{"compound": "Sb6S4Te5", "space_group": "C2/m, monoclinic", "method": "r2SCAN", "remark": "doubtful: it includes the strain energy of another functional's geometry", "formation energy [eV/atom]": -0.13}
{"compound": "PtTe2", "space_group": "P6_3mc, hexagonal", "system": "nanosheet, 1 layer", "method": "PET-OMAD-S (machine-learned potential)", "remark": "doubtful: it includes the strain energy of another functional's geometry", "formation energy [eV/atom]": -0.26}
{"compound": "Mg4NiAu2", "space_group": "R-3m, rhombohedral", "method": "rMS-RPBEl", "remark": "doubtful: it includes the strain energy of another functional's geometry", "formation energy [eV/atom]": -0.43}
{"compound": "LaU3As4", "space_group": "Pm-3m, cubic", "method": "PBEsol", "formation energy [eV/atom]": -0.75}
{"compound": "MgNi3PdAg4", "space_group": "Imm2", "method": "PBEsol", "formation energy [eV/atom]": 0.03}
{"compound": "TaW2ReSe8", "space_group": "Pmm2, orthorhombic", "method": "r2SCAN", "remark": "doubtful: it includes the strain energy of another functional's geometry", "formation energy [eV/atom]": -0.57}
{"compound": "La5As4Bi", "space_group": "I4/mmm, tetragonal", "method": "r2SCAN", "formation energy [eV/atom]": -1.70}
{"compound": "CoSbS", "space_group": "P2_1/c, monoclinic", "method": "HSE06", "remark": "doubtful: it includes the strain energy of another functional's geometry", "formation energy [eV/atom]": -0.37}
{"compound": "ScAg4", "space_group": "I4/m", "method": "AM05", "remark": "doubtful: it includes the strain energy of another functional's geometry", "formation energy [eV/atom]": -0.22}
{"compound": "ScZr5Ru4", "space_group": "P4/mmm, tetragonal", "method": "PBEsol", "formation energy [eV/atom]": -0.47}
{"compound": "Sc5FeZn4", "space_group": "P4/mmm, tetragonal", "method": "r2SCAN", "formation energy [eV/atom]": -0.31}
{"compound": "Pt4NiAlCo4", "space_group": "Cmmm, orthorhombic", "method": "PET-OMat-S (machine-learned potential)", "formation energy [eV/atom]": -0.25}
{"compound": "Rh5Cu", "space_group": "C2/m, monoclinic", "method": "HSE06", "remark": "doubtful: it includes the strain energy of another functional's geometry", "formation energy [eV/atom]": 0.06}
{"compound": "BaSn2Te3", "space_group": "Pmc21", "method": "r2SCAN+SOC", "remark": "doubtful: it includes the strain energy of another functional's geometry", "formation energy [eV/atom]": -0.82}
{"compound": "wolframite-type MgMoO4", "method": "r2SCAN", "formation energy [eV/atom]": -2.49, "expt.": "MgMoO4 (monoclinic, C2/m): formation enthalpy -1400.4 kJ/mol (298 K)"}
{"compound": "CaNi2Ga", "space_group": "P63/mmc", "method": "r2SCAN+rVV10", "formation energy [eV/atom]": -0.36}
{"compound": "Sn2TiO4", "space_group": "P4_2/mbc, tetragonal", "method": "PBEsol", "formation energy [eV/atom]": -2.11}
{"compound": "Ag2SnS2Te", "space_group": "Cmc2_1, orthorhombic", "method": "PBEsol", "formation energy [eV/atom]": -0.17}
{"compound": "GaSBr", "space_group": "Pmn2_1, orthorhombic", "method": "r2SCAN+D3(BJ)", "formation energy [eV/atom]": -1.03}
{"compound": "Hg2AlGa3Se4Te4", "space_group": "C2, monoclinic", "method": "r2SCAN", "formation energy [eV/atom]": -0.52}
{"compound": "Au4Ag3", "space_group": "Immm, orthorhombic", "method": "r2SCAN+SOC", "remark": "doubtful: it includes the strain energy of another functional's geometry", "formation energy [eV/atom]": -0.07}
{"compound": "ZrSn3O8", "space_group": "I-42m, tetragonal", "method": "MS2", "remark": "doubtful: it includes the strain energy of another functional's geometry", "formation energy [eV/atom]": -2.11}
{"compound": "MgPb7Se8", "space_group": "C2/m", "method": "r2SCAN+rVV10", "remark": "doubtful: it includes the strain energy of another functional's geometry", "formation energy [eV/atom]": -0.77}
{"compound": "Na5AuBr3Cl", "space_group": "Cm, monoclinic", "method": "HSE06", "formation energy [eV/atom]": -1.43}
{"compound": "Ta2TiPt2Se10", "space_group": "Cm, monoclinic", "method": "rVV10", "formation energy [eV/atom]": -0.62}
{"compound": "SrVZnF6", "space_group": "P312, trigonal", "method": "r2SCAN", "formation energy [eV/atom]": -3.27}
{"compound": "Mg4SbAsN", "space_group": "Cmcm, orthorhombic", "method": "vdW-DF3-opt2", "remark": "doubtful: it includes the strain energy of another functional's geometry", "formation energy [eV/atom]": -0.59}
{"compound": "Ra2AuO3", "space_group": "Immm", "method": "r2SCAN", "formation energy [eV/atom]": -1.90}
{"compound": "CaMgAu2", "space_group": "R-3m", "method": "mBEEF", "remark": "doubtful: it includes the strain energy of another functional's geometry", "formation energy [eV/atom]": -0.78}
{"compound": "In5N2P3", "space_group": "Cm", "method": "PBEsol", "formation energy [eV/atom]": -0.03}
{"compound": "Sr6Sb3O2", "space_group": "I4/mmm, tetragonal", "method": "PBEsol", "formation energy [eV/atom]": -1.66}
{"compound": "HfZr2Ga2", "space_group": "P4/mbm, tetragonal", "method": "r2SCAN", "formation energy [eV/atom]": -0.60}